Calculated properties

With transition-state theory on optB88-vdW//r2SCAN+rVV10, we obtain for the reaction HfCl4 → HfCl3* + Cl* at a full inhibitor layer of (dimethylamino)trimethylsilane (bound by SiMe3(NMe2) → SiC3H9* + C2H6N*; 1.1 per nm²), less one molecule per cell, on Ru(0001)-(2×2)-O (0.25 ML, hcp sites) (in-plane cell area 1.76 nm², pressure of the gas 10 Pa) (remark: not checked against measurements; with estimated vibrations) an Arrhenius activation energy at 250 °C, relative to the adsorbed state of 0.51 eV, a base-10 logarithm of the unimolecular rate constant from the adsorbed state in s⁻¹ at 250 °C of 8.2, a lg(k_rev/s⁻¹), T = 250 °C of 10.8 and a base-10 logarithm of the per-site forward rate in s⁻¹ at 250 °C, assuming no reverse reaction of 4.1.

Calculations on butylsilane adsorbed on amorphous HfO2 with 6.7 OH/nm² (in-plane cell area 1.19 nm², pressure of the gas 10 Pa) with transition-state theory on optB88-vdW//r2SCAN+rVV10 (remark: not checked against measurements; one patch of a glass that a learned potential made) yield a log10(equilibrium coverage) of the molecularly adsorbed species at 250 °C, as a fraction of sites and with reactions neglected of -4.6.

With transition-state theory on r2SCAN+rVV10, we obtain for Si(NCO)4 adsorbed on a full inhibitor layer of (dimethylamino)trimethylsilane (bound by SiMe3(NMe2) + H* → SiC3H9* + C2H7N; 2.8 per nm²) on amorphous SiO2 with 4.1 OH per nm² (1.45 nm² cell) (remark: not checked against measurements; one patch of a glass that a learned potential made; the slab has a lower form; with estimated vibrations) an Arrhenius activation energy for molecular desorption (250 °C) of 0.68 eV, a log10 of the pre-exponential factor for molecular desorption in s⁻¹ at 250 °C of 17.8, a log10(k_des/s⁻¹) for molecular desorption at 150 °C of 9.7, a log10(k_des/s⁻¹) for molecular desorption at 250 °C of 11.3 and a log10(k_des/s⁻¹) for molecular desorption at 350 °C of 12.3.

Calculations on tricarbonyl(trimethylenemethane)ruthenium adsorbed on a full inhibitor layer of butyltrihydroxysilane (bound by Si(nBu)(OH)3 → SiC4H11O3* + ½ H2; 5.4 per nm²) on pristine Cu(111) (in-plane cell area 1.48 nm², pressure of the gas 10 Pa) with transition-state theory on optB88-vdW//r2SCAN+rVV10 (remark: not checked against measurements; the reference layer relaxed to a lower form; with estimated vibrations) yield a log10(equilibrium coverage) of the molecularly adsorbed species at 250 °C, as a fraction of sites and with reactions neglected of -10.4.

With rev-vdW-DF2//r2SCAN+rVV10, we obtain for an inhibitor layer of (dimethylamino)trimethylsilane (bound by SiMe3(NMe2) → SiC4H12N* + CH3*) on bare W-terminated (0001) WC (surface cell area 0.88 nm²) (remark: r2SCAN+rVV10 missed its lab check on layers' densities and losses; another form of the layer is likelier; sensitive to the site; this form may be reached only by further steps) a θ_sat, until sites run out or further molecules gain over 1.0 eV less than the first of 1.1 molecules per nm².

With r2SCAN+rVV10, we obtain for bis(ethylcyclopentadienyl)ruthenium adsorbed on a full inhibitor layer of butanethiol (bound by BuSH + OH* → C4H9S* + H2O; 4.1 per nm²) on amorphous MoO3 slab with a surface OH density of 4.1 per nm², modeling the native oxide on molybdenum (surface cell area 1.46 nm²) (remark: one patch of a glass that a learned potential made) a d_min(H_molecule–H_inhibitor) of 2.14 Å, a h(Ru) of the precursor above the uppermost heavy atom of the unperturbed layer of 0.4 Å and an adsorbate net charge from Bader analysis of 0.01 e.

With optB88-vdW//r2SCAN+rVV10, we obtain for the reaction Al(iBu)3 → C12H26Al* + H* (by C-H scission; Al(iBu)3 = triisobutylaluminium) at a full inhibitor layer of (dimethylamino)trimethylsilane (bound by SiMe3(NMe2) → SiC5H14N* + ½ H2; 2.0 per nm²) on bare W(110) (1.48 nm² cell) (remark: not checked against measurements; the inhibitors move aside, over an unknown barrier) an energy of the transition state with respect to the separated reactants of 0.57 eV, an activation energy from the adsorbed state of 1.63 eV, a change in transition-state energy due to the inhibitor (inhibited − uninhibited, most favorable site on each) of 2.66 eV and a final-state energy with products adsorbed, relative to reactants at infinite separation of -0.41 eV.

Calculations on the reaction MoF6 → MoF5* + F* at a full inhibitor layer of acetylacetone (enol) (bound by Hacac → C5H7O2* + ½ H2; 3.3 per nm²) on pristine Mo(110) (in-plane cell area 1.54 nm², pressure of the gas 10 Pa) with transition-state theory on r2SCAN+rVV10 (remark: not checked against measurements; each molecule is taken to wait as the bound ion; the adsorbed precursor is ionized, so this holds only at about one per cell; with estimated vibrations) yield a log10(A / s⁻¹) for the reaction from the adsorbed state at 400 °C of 12.3 and a base-10 logarithm of the unimolecular rate constant from the adsorbed state in s⁻¹ at 400 °C of 0.2.

Calculations on the reaction MoO2Cl2 → MoO2Cl2* (between the inhibitors) at a full inhibitor layer of 2,2,6,6-tetramethyl-3,5-heptanedione (enol) (bound by Hthd → C11H19O2* + ½ H2; 1.7 per nm²) on bare TiN(100) slab (in-plane cell area 1.78 nm², pressure of the gas 10 Pa) with transition-state theory on rev-vdW-DF2//r2SCAN+rVV10 (remark: not checked against measurements; from a constrained structure, not a true saddle; its electronic state is in doubt; the adsorbed precursor is ionized, so this holds only at about one per cell; the top may be a constrained point on the way into the layer; with estimated vibrations) yield a log10 of the net rate per site in s⁻¹ at 250 °C, ignoring competing reactions of 4.2, a log10 of the net rate per site in s⁻¹ at 400 °C, ignoring competing reactions of 3.9 and a log10 of the net rate per site in s⁻¹ at 550 °C, ignoring competing reactions of 3.4.

Calculations on the reaction C6H11O* + H* → C6H12O at a full inhibitor layer of 3-hexyne (bound by hexyne + H* → C6H11*; 2.7 per nm²) on amorphous WO3, OH coverage 4.1 nm⁻² (native WOx model) (surface cell area 1.46 nm²) with rev-vdW-DF2//r2SCAN+rVV10 (remark: r2SCAN+rVV10 missed its lab check on layers' densities and losses; one patch of a glass that a learned potential made) yield an activation energy of 1.74 eV, a reaction energy with products adsorbed of 0.49 eV, an energy of reaction to the separated products of 1.84 eV and a product desorption energy of 1.36 eV.

Calculations on the reaction O-H* + Ru(C6H6)(chd) → O-Ru(chd)(C6H6·H)* (Ru(C6H6)(chd) = (benzene)(1,3-cyclohexadiene)ruthenium) on hydroxylated m-ZrO2(-111) with 4.5 × 10¹⁴ bridging OH/cm² (surface cell area 1.33 nm²) with r2SCAN+rVV10 yield a partial charge of the reacting O atom at the transition state from Bader analysis of -1.26 e, a partial charge of the reacting H atom at the transition state from Bader analysis of 0.35 e, a partial charge of the reacting Ru atom at the transition state from Bader analysis of 0.72 e and a partial charge of the reacting C atom at the transition state from Bader analysis of -0.21 e.

With transition-state theory on ωB97M-V//r2SCAN+rVV10, we obtain for the reaction Ru(dmbd)(CO)3 → Ru(dmbd)(CO)2* + CO (Ru(dmbd)(CO)3 = tricarbonyl(2,3-dimethylbutadiene)ruthenium) on OH-terminated 4H-SiC(0001) (one OH per surface Si atom) (in-plane cell area 0.98 nm², pressure of the gas 10 Pa) (remark: r2SCAN+rVV10 missed its lab check on sticking probabilities; from a constrained structure, not a true saddle; on the hexagonally stacked one of this polytype's two terraces; with estimated vibrations) an Arrhenius activation energy at 250 °C, relative to the adsorbed state of 1.98 eV, a base-10 logarithm of the unimolecular rate constant from the adsorbed state in s⁻¹ at 250 °C of -8.0 and a log10 of the reactive sticking probability at 250 °C of -20.8.